Calculations on the isolated neutral C–Ge diatomic system (lowest electronic state found, positive if the Ge end is positive) with scalar-relativistic r2SCAN yield an electric dipole moment μ(r = 1.5 Å) of 1.15 D.